1. KAg2Cl3 (space group Immm, No. 71): phonons at Γ and the response to a field (r2SCAN+rVV10) effective polar-optical-phonon (POP) energy 16 meV